reaction Si₂H₆* + Cl* → SiH₃SiH₂* + HCl* on the Cu(111) surface | harmonic transition-state theory on RPBE//rev-vdW-DF2 | log10(k_rev/s⁻¹) at 300 °C, per site at unit coverages: 8.4
gas-phase reaction Sb(CF3)3 → Sb(CF3)2 + CF3 | a collision-limit estimate on CCSD(T)//PBE0-D3(BJ) (remark: not checked against measurements) | log10 of the upper-bound first-order rate constant (s⁻¹) in the high-pressure limit at 200 °C: -5.3 | log10 of the upper-bound first-order rate constant (s⁻¹) in the high-pressure limit at 300 °C: -0.9 | log10 of the upper-bound first-order rate constant (s⁻¹) in the high-pressure limit at 400 °C: 2.1
(101) surface of α-cristobalite SiO₂ at a coverage of 4.9 OCH₃ nm⁻², reaction SiMe3(NMe2) → SiMe3* + NMe2* (opening one of the surface's Si-O bonds; SiMe3(NMe2) = (dimethylamino)trimethylsilane), 10 Pa gas pressure, 1.63 nm² cell | transition-state theory on rev-vdW-DF2//r2SCAN+rVV10 (remark: this method missed its lab check on sticking probabilities; a lower path may exist; a lower, reacted state exists; the product can fall back, so it assumes a further step that takes 1 s; with estimated vibrations) | log10 of the site-normalised net rate (s⁻¹) at 150 °C, parallel reactions not considered: -44.9 | log10 of the site-normalised net rate (s⁻¹) at 250 °C, parallel reactions not considered: -39.8 | log10 of the site-normalised net rate (s⁻¹) at 350 °C, parallel reactions not considered: -36.2 | log10 of the site-normalised net rate (s⁻¹) at 450 °C, parallel reactions not considered: -33.6
O-site N dopant in amorphous InGaZnO (In/Ga/Zn = 2/3/1) | HSE06 (relaxed in HSE06) (remark: a learned potential made the glass; not checked against measurements, and a related check on crystals missed) | standard deviation over sites of the effective correlation energy U: 0.61 eV
O-covered TiN(111) (1 ML O in the sites the next N layer would occupy), 1/3 of the O carrying H, reaction O-H* + Si(nPr)(OMe)3 → O-Si(nPr)(OMe)2* + MeOH (Si(nPr)(OMe)3 = trimethoxy(propyl)silane), 10 Pa gas pressure, 0.93 nm² cell | transition-state theory on r2SCAN+rVV10 (remark: this method missed its lab check on sticking probabilities; includes a surface proton's move) | Arrhenius activation energy of the reaction from the adsorbed state at 250 °C: 0.84 eV | log₁₀ of the Arrhenius prefactor for the surface reaction starting from the adsorbed state, in s⁻¹, at 250 °C: 9.5 | lg(k/s⁻¹) for the reaction starting from the adsorbed state, 250 °C: 1.3
a free-standing (001) film of 6 cation layers cut from polar orthorhombic (Pca21) Hf0.5Zr0.5O2, polar axis c, Hf and Zr in alternate planes, with 2 × (O added as a peroxide) on each face per 26 Å² cell, faces named by its polarization as cut | one-shot HSE06 on r2SCAN+rVV10 orbitals and geometries (remark: not checked against measurements; the film left that phase as it relaxed, and what it became depends on the search; the k-mesh can miss a band edge) | ionization energy at the positive polar face: 7.45 eV | ionization potential (IP) of the negative polar face: 8.51 eV | depth of the conduction band minimum below the vacuum level of the positive polar face: 2.70 eV | EA (negative polar face): 3.77 eV | calculated bandgap (counting any surface states): 4.75 eV
W2CoB2 (Immm) | PBEsol + Boltzmann transport (remark: the same calculation in r2SCAN missed its lab check) | phonon-limited electrical resistivity along a at 373 K: 23.2 μΩ cm | phonon-limited electrical resistivity along b at 373 K: 17.6 μΩ cm | electrical resistivity due to phonon scattering at 373 K, current along c: 31.0 μΩ cm | phonon-limited electrical resistivity at 373 K, averaged over directions: 22.7 μΩ cm
alpha-aluminum(III) oxide (#167), C–N defect pair (C_O–N_O), charge +2, spin 1/2, about C1 symmetry, nucleus: N with 1 C at 1.41 Å and 4 Al at 1.92 to 2.25 Å, part of the defect, 1.41 Å from the atom with the most spin | HSE06 hybrid DFT | ¹⁴N A-tensor eigenvalue of smallest magnitude: -5.87 MHz | intermediate-magnitude principal value of the ¹⁴N hyperfine tensor: -6.23 MHz | ¹⁴N HFC tensor principal value of greatest magnitude: 17.2 MHz | core polarisation term of the ¹⁴N isotropic HFCC: -6.84 MHz
dissociation of adsorbed CH₃I into adsorbed CH₃ and I on Mo(110) | RPBE//rev-vdW-DF2 (remark: not checked against measurements) | reaction energy relative to isolated adsorbed species, without coadsorbate interactions: -1.93 eV
clean Ru(0001) surface, reaction RuO4 → RuO4* (between the inhibitors) at a full inhibitor layer of butanethiol (bound by BuSH → C4H9S* + ½ H2; 5.7 per nm²), slab cell with a surface area of 1.57 nm² | optB88-vdW//r2SCAN+rVV10 (remark: not checked against measurements; the inhibitors move aside, over an unknown barrier; the top may be a constrained point on the way into the layer) | transition-state energy relative to the separated reactants: 0.15 eV
the reaction RuHCl(CO)3* → RuCl(CO)3* + H* on Al-terminated RuAl(100) | rev-vdW-DF2 (remark: the barrier may be too low, as DFT didn't follow the whole path) | dTS(Ru-H), breaking bond: 2.64 Å | magnitude of the imaginary frequency at the transition state in the rigid-slab approximation: 33 cm-1 | total net Bader charge of the adsorbed species in the TS geometry: -2.63 e | ZPE correction to the forward barrier: -0.06 eV
1T-TiS₂ monolayer, free-standing, with one top-side S point vacancy and one Fe atom, where the adatom comes to rest from above, 2D periodic sheet model with 47 atoms | r2SCAN+rVV10 | electron work function at the surface on the atom's side: 5.47 eV
CoCl₂(s) (R-3m), etch reaction CoCl2(s) + NMe3(g) → CoCl2(NMe3)(g) | ωB97M-V//r2SCAN+rVV10 (remark: only r2SCAN+rVV10 has a lab check's verdict) | energy change of the overall reaction per etched atom: 1.02 eV
intermediate in the gas-phase exchange of ligands between AlH(CH₃)₂ and Al(C₂H₅)₃ to give Al(C₂H₅)(CH₃)₂ and AlH(C₂H₅)₂, singlet, both breaking and forming bonds present | PBE0-D3(BJ)//ωB97X-D3(BJ) (remark: not checked against measurements) | enthalpy change from the free reactants at 298 K: -127.5 kJ/mol
gas-phase reaction Si(CH3)2(N(CH3)2)2 + Si(OH)(OSiH3)3 → Si(CH3)2(N(CH3)2)(OSi(OSiH3)3) + HN(CH3)2, second reactant: a molecular model of a lone silanol; surface modeled: silica | ωB97X-D3(BJ) | first reactant's reacting Si–N bond length: 1.73 Å | MBO of the reacting Si–N bond in reactant 1: 1.09 | Hirshfeld partial charge on the Si atom of the first reactant: 0.43 e | reacting H-O bond distance in reactant 2: 0.96 Å | MBO of the reacting H–O bond in reactant 2: 0.93
reactant complex of the gas-phase ligand exchange RhCp(CO)2 + AlCl3 → RhCl(CO)2 + AlCpCl2, 2S+1 = 1 | ωB97M-V//ωB97X-D3(BJ) (remark: not checked against measurements) | enthalpy change from the free reactants at 298 K: -112.6 kJ/mol
amorphous WO₃ with 4.1 × 10¹⁴ OH/cm² (model of W native oxide), MoO2Cl2 adsorbed on a full inhibitor layer of butanethiol (bound by BuSH + OH* → C4H9S* + H2O; 4.1 per nm²), slab cell with a surface area of 1.46 nm² | transition-state theory on optB88-vdW//r2SCAN+rVV10 (remark: not checked against measurements; one patch of a glass that a learned potential made; with estimated vibrations) | activation energy of non-dissociative desorption at 400 °C (Arrhenius): 0.83 eV | common logarithm of k_des in s⁻¹ for the molecularly adsorbed species leaving intact at 250 °C: 9.7 | common logarithm of k_des in s⁻¹ for the molecularly adsorbed species leaving intact at 400 °C: 11.5 | common logarithm of k_des in s⁻¹ for the molecularly adsorbed species leaving intact at 550 °C: 12.6
Y substituting for Hf paired with an O vacancy at the 180° domain wall on (010) in polar orthorhombic (Pca2₁) HfO₂, tetragonal mode preserved across the wall, polar layers in registry, charge state +1, defect pair at (0, 0, 0) and (0.25, -0.25, 0.25) in the nonpolar parent cell, 3-fold coordinated O site, one pair per 53 Å² of wall, wall motion with O remaining inside its cation tetrahedron | r2SCAN+rVV10 (remark: not checked against measurements) | domain-wall motion barrier without the defect, for the same wall area: 0.264 eV
e + SiF₂BrI → Br + SiF₂I+ + 2e (dissociative ionization, gas phase) | ωB97M-V//ωB97X-D3(BJ) (remark: not checked against measurements) | thermodynamic threshold energy at 0 K: 12.06 eV
missing O atom near the interface of amorphous HfO₂ with amorphous InGa₃Zn₂O₈, layer: amorphous HfO₂, distance from interface 1: 4.4 Å, bonded atoms: 3 Hf | TASK (remark: one site in one model; shallow levels aren't counted; the defect moves or rebonds away from this site; a lower structure may be missing) | charge state stable throughout the band gap of amorphous InGa₃Zn₂O₈: 2 e
amorphous In-Ga-Zn-O (In:Ga:Zn = 1:3:6), O atom (neighbours Ga at 1.83 Å (which has 4 O), Zn at 2.05 Å (4 O), Zn at 2.20 Å (4 O), In at 2.24 Å (5 O); 3.28 Å from the defect) at an O vacancy (charge +2; the missing O was bonded to 1 Ga and 3 Zn; nearest metals Zn at 2.1 Å, Zn at 2.4 Å, Ga at 2.5 Å, Ga at 2.9 Å and Zn at 3.2 Å) | HSE06 ΔSCF on r2SCAN geometries (remark: not checked against measurements; a learned potential made the glass; the structure isn't a minimum in HSE06; includes a lasting rearrangement of the glass; without the cell's charged background, about 0.2 eV higher per unit of positive charge) | O 1s core-level binding energy shift relative to the O average in the defect-free film: 0.13 eV
Mn substituting for Co at the coincidence interface of Si-terminated CoSi2(111) with β-Si3N4(0001), substituting on the most compressed Co site, one solute atom per 0.49 nm², matched at 4:1 surface cells, rotated by 0°, Si₃N₄ strained by -1.2% and -1.2% | r2SCAN meta-GGA (remark: not checked against measurements; an idealized interface, with no sites tried inside the Si3N4) | segregation energy from substitutional solution in the CoSi₂ bulk (negative when the solute is bound): -0.17 eV
bare (100) face of MgO, surface Mg atom (bonded to H and 5 O; level with the adsorbate-free surface's top heavy atom; one of 2 alike) beside intact adsorbed SiH3(NiPr2), 0.71 nm⁻² coverage | r2SCAN+rVV10 | internuclear distance of the magnesium-hydrogen bond: 1.96 Å | d_min(Mg–O): 2.03 Å | longest Mg-O bond distance: 2.20 Å
In₀.₅Ga₀.₅P (110) surface, otherwise clean, reaction CH3* + H* → CH4(g) (recombinative desorption) at two bonded surface atoms (Ga-CH3 and P-H), lateral cell area of 1.36 nm² | r2SCAN+rVV10 (remark: one random arrangement of the alloy) | ΔZPE‡: -0.09 eV | ZPE contribution to the reaction energy, taken to the separated products: 0.02 eV
aqueous acid attack by H₃O⁺ on cluster-modeled B₂O₃ (B(OH)₂-OB(OH)₂) with hydrolytic B-O bond rupture, 3 additional explicit water molecules, 1 M etchant, associative mechanism | ωB97M-V/C-PCM//B3LYP-D4 (remark: this method missed its lab check; probably too high, as the hydronium must stay beside the bond) | product-complex free energy at 25 °C, referenced to the free reactants: 35.3 kJ/mol
gaseous NiPr2, name: diisopropylaminyl radical | ωB97M-V//ωB97X-D3(BJ) | N 2p contribution to the orbital from which the electron is removed in vertical ionisation: 73 % | C 2p contribution to the orbital from which the electron is removed in vertical ionisation: 18 % | H 1s contribution to the orbital from which the electron is removed in vertical ionisation: 6 % | rms radius of the hole orbital for vertical ionization: 1.5 Å
the 180° domain wall on (31-40) in wurtzite InN, an IDB* with a kink every 3½ cells, whose step moves those kinks, at -4% biaxial strain across the polar axis | HSE06 on r2SCAN+rVV10 geometries (remark: not checked against measurements) | domain-wall energy: 274 mJ/m² | domain-wall sideways-motion barrier per unit area (entire wall advancing one step): 157.5 mJ/m²
amorphous In-Ga-Zn oxide (In:Ga:Zn = 3:1:1), O atom (bonded to 3 In and 1 Zn; to 4 In without the defect; 3.69 Å from the defect) at interstitial H (charge -1; as a hydroxyl; nearest metals In at 2.7 Å, In at 2.8 Å, In at 2.9 Å, Ga at 2.9 Å and Zn at 3.1 Å) | LAK on r2SCAN geometries (remark: such values missed their lab check; a learned potential made the glass; it may ionize in a larger cell; metals trap two of the electrons, and in HSE06 such forms are almost never as stable as charge +1; includes a lasting rearrangement of the glass) | ¹⁷O quadrupole coupling constant (C_Q): -1.94 MHz
gas-phase reaction SiH3(OEt) → SiH3 + OEt | ωB97M(2)//PBE0-D3(BJ) (remark: not checked against measurements) | bond dissociation energy at 298 K (as an enthalpy): 462.9 kJ/mol
an adlayer of atomic H on Sc/Si-terminated ScSi(010) (axes c < a < b), 1.16 nm² cell | harmonic free energies on rev-vdW-DF2 (remark: not checked against measurements; rough, and ignores reactions) | equilibrium θ under H₂ (10 Pa, 200 °C): 0.0 per nm² | equilibrium θ under H₂ (10 Pa, 300 °C): 0.0 per nm² | equilibrium θ under H₂ (10 Pa, 400 °C): 0.0 per nm²
the reaction TiI* → Ti* + I* on Al-terminated Al3Ti(110) | harmonic transition-state theory on rev-vdW-DF2 (remark: this method missed its lab check on barriers) | log10 of the forward rate constant in s⁻¹ at 200 °C: 3.4 | log10 of the forward rate constant in s⁻¹ at 300 °C: 4.9 | log10 of the forward rate constant in s⁻¹ at 400 °C: 6.0 | log10(k_rev/s⁻¹) at 300 °C, per site at unit coverages: 11.4
β-Si₃N₄(0001) with mixed OH/NH termination (6.0 and 6.0 groups per nm², respectively), reaction Ru(tmm)(CO)3 → Ru(tmm)(CO)2* + CO (Ru(tmm)(CO)3 = tricarbonyl(trimethylenemethane)ruthenium), 10 Pa gas pressure, 1.50 nm² cell | transition-state theory on ωB97M-V//r2SCAN+rVV10 (remark: r2SCAN+rVV10 missed its lab check on sticking probabilities; the slab has a lower form; with estimated vibrations) | log10 of the site-normalised net rate (s⁻¹) at 150 °C, parallel reactions not considered: -13.2 | log10 of the site-normalised net rate (s⁻¹) at 250 °C, parallel reactions not considered: -10.7 | log10 of the site-normalised net rate (s⁻¹) at 350 °C, parallel reactions not considered: -9.0 | log10 of the site-normalised net rate (s⁻¹) at 450 °C, parallel reactions not considered: -7.7